{"compound": "guanajuatite (bismuth(III) selenide)", "system": "(100) surface, 17.5 Å thick layer", "method": "PBE", "electron affinity [eV]": 4.40}
{"compound": "TaWMo2Se8", "space_group": "Pmm2", "method": "PBE+D3(BJ)", "lattice constant a [Å]": 3.317, "lattice constant b [Å]": 12.63, "lattice constant c [Å]": 5.754}
{"compound": "AlCuO₆Sn₂", "space_group": "No. 146", "system": "Zn dopant on an Al site, 1/4 substitution", "method": "PBE", "substitution energy [eV]": 3.36}
{"compound": "HgZnS2", "space_group": "P3m1", "system": "neutral Hg vacancy (site 3 of 3), 36-atom cell", "method": "PBEsol", "remark": "doubtful", "net spin moment of the cell [μB]": 0.110, "largest spin moment on one atom [μB]": 0.026}
{"compound": "BCoNi", "space_group": "No. 46", "system": "(010) surface, 4.9 Å thick layer", "method": "r²SCAN", "density of states within about 0.2 eV of the Fermi level [states/eV per atom]": 0.655, "spin polarisation near the Fermi level [%]": -30.84, "largest spin moment on one atom [μB]": 1.634}
{"compound": "SrSn4", "space_group": "Cmcm", "method": "PBE", "remark": "doubtful: it includes the strain energy of another functional's geometry", "energy of formation [eV/atom]": -0.30}
{"compound": "YMoSe3", "space_group": "P3m1", "system": "sheet, 2 layers", "method": "LDA", "cleavage energy [J/m2]": 0.33}
{"compound": "MoS₄W", "space_group": "No. 187", "system": "neutral Mo monovacancy, 24 atoms/cell", "method": "HSE06", "remark": "doubtful: the moment doesn't fit the electron count, so bands are partly filled on this k-mesh", "calculated gap between filled and empty levels [eV]": 0.000, "net spin moment of the cell [μB]": 1.5, "largest spin moment on one atom [μB]": 0.188}
{"compound": "InN", "space_group": "F-43m", "system": "(110) surface, 3.6 Å film", "expt.": "bulk InN (zincblende, F-43m): band gap 0.61 eV (direct)", "method": "PBE", "calculated smallest direct gap [eV]": 1.185}
{"compound": "Zn6SSe5", "space_group": "Cm", "method": "Stillinger-Weber (force field)", "lowest optical phonon at the zone centre (negative if imaginary) [cm⁻¹]": 80.67}
{"compound": "Br₃ClFeMg", "system": "atomically thin sheet", "method": "LAK", "net moment [μB/atom]": 0.67}
{"compound": "YB₆ (yttrium hexaboride)", "space_group": "No. 221", "system": "(111) surface, 7.1 Å thick layer", "method": "PET-OMat-S (machine-learned potential)", "surface energy [J/m2]": 1.43}
{"compound": "NiAl (nickel monoaluminide)", "system": "film with its surfaces parallel to the (110) planes, approximately 8 Å thick, with Mn on the outermost Al sites", "method": "PBEsol", "mean distance to the nearest neighbour [Å]": 2.420, "height between the outermost atoms [Å]": 6.208, "distance from a replaced site to the nearest atom of the rest of the film [Å]": 2.488}
{"compound": "Ge₃N₈Si₃", "space_group": "No. 6", "method": "PBEsol", "lattice constant a [Å]": 7.813, "lattice constant b [Å]": 2.994, "lattice constant c [Å]": 7.844}
{"compound": "InSiGeNbO8", "space_group": "I-4m2", "method": "mBJ", "hole mass (harmonic mean over directions) [m_e]": 1.786}
{"compound": "Cs3As2I9", "space_group": "P-3m1", "method": "PET-OMat-S (machine-learned potential)", "volume [Å³/atom]": 46.1}